We ran r²SCAN on the AcAgOSe(103) surface in P4/nmm, #129 and found that its surface energy γ is 0.73 J/m².

We ran HSE06+D3 on Al2TiS4 in P-4m2, #115 and found that its theoretical bandgap is 0.86 eV.